Calculated properties

1. reaction Ir(EtCp)(chd)* → Ir(EtCp)* + chd* on Ir(111) precovered with 5.6 NH per nm², 1.61 nm² cell, chd: 1,3-cyclohexadiene: r²SCAN+rVV10//rev-vdW-DF2 (remark: the same calculation in rev-vdW-DF2 missed its lab check on clean surfaces' barriers; the surface itself rearranges; counts from the reactant's rearranged layer; the top may be too high, as its layer is in a higher form than the reactant's; the search may have missed a lower arrangement of the layer; the clean surface's value is doubtful; DFT didn't follow the whole path; it binds differently on the clean surface) ΔE_TS relative to the clean surface (gas-phase reference for both) 2.42 eV
2. carborundum (SiC) (P63mc), W substituting for Si at the C-core basal-plane 90° Shockley partial, 4H polytype, Burgers vector 1/3⟨1-100⟩, line along ⟨11-20⟩, glide plane (0001), core structure: glide set, with the double-period reconstruction, one defect per 12.3 Å of line: r2SCAN (remark: this method missed its lab check in Si) defect–dislocation interaction energy, attraction counted as positive, Fermi energy 0.48 eV above the valence band edge 1.17 eV, defect–dislocation interaction energy, attraction counted as positive, Fermi energy 2.4 eV above the valence band edge 2.88 eV